When the reaction Al(N(CH3)2)(CH3)* → Al(CH3)* + N(CH3)2* on Mo(110) is calculated with harmonic transition-state theory on rev-vdW-DF2 (remark: this method missed its lab check on barriers), the log10 of the forward rate constant in s⁻¹ (200 °C) is 9.4, the log10 of the forward rate constant in s⁻¹ (300 °C) is 10.0, the log10 of the forward rate constant in s⁻¹ (400 °C) is 10.3 and the log10 of the backward rate constant in s⁻¹ (300 °C, per site at unit coverages) is 7.6. We ran r²SCAN on HSE06 geometries on Al_Si–Au_Si in diamond cubic Si (charge -1, spin 1/2, about Cs symmetry, nucleus: Si with 3 Si at 2.34 to 2.37 Å and 1 Al at 2.43 Å, 4.49 Å from the atom with the most spin, mean of 2 alike) and found that its net spin on the atom (in its Voronoi cell) is 0.027 electrons. When an In atom (bonded to 5 O; 3.46 Å from the defect) at interstitial H (charge -1; as a hydroxyl; nearest metals In at 2.7 Å, In at 2.8 Å, Ga at 3.2 Å, In at 3.5 Å and Zn at 3.5 Å) in a-InGaZnO₄ (cooling rate 270 K/ps) is calculated with r2SCAN (remark: such values missed their lab check, which had only other elements; a learned potential made the glass; it may ionize in a larger cell; metals trap two of the electrons, and in HSE06 such forms are almost never as stable as charge +1), the quadrupole coupling C_Q of ¹¹⁵In is 234 MHz and the field-gradient asymmetry η is 0.55. When the reaction O-H* + Hf(NMe2)4 → O-Hf(NMe2)3* + HNMe2 (Hf(NMe2)4 = tetrakis(dimethylamido)hafnium) at a full inhibitor layer of (diethylamino)trimethylsilane (bound by SiMe3(NEt2) + H* → SiC3H9* + C4H11N; 2.5 per nm²) on a-HfO₂ with a surface OH coverage of 6.7 per nm² (supercell area of 1.19 nm²) is calculated with rev-vdW-DF2//r²SCAN+rVV10 (remark: not checked against measurements; one patch of a glass that a learned potential made; the top may be a constrained point on the way into the layer), the transition-state energy (relative to the separated reactants) is 0.88 eV, the activation barrier (from the adsorbed state) is 1.61 eV and the shift of the transition-state energy by the inhibitor (inhibited less uninhibited surface, each at its best site) is 2.55 eV.